DFT results

adsorbed CHNC on Ir(111) / rev-vdW-DF2 / shortest bond from adsorbate C to surface Ir: 1.96 Å / longest C-N bond length within the adsorbate: 1.37 Å / C-H bond length within the adsorbate: 1.10 Å
CH$_{2}$CHCCH on Al/Ir-terminated IrAl(110) / rev-vdW-DF2 / shortest bond from adsorbate C to surface Ir: 2.08 Å / shortest bond from adsorbate C to surface Al: 2.23 Å / longest C-H bond length within the adsorbate: 1.10 Å / longest C-C bond length within the adsorbate: 1.51 Å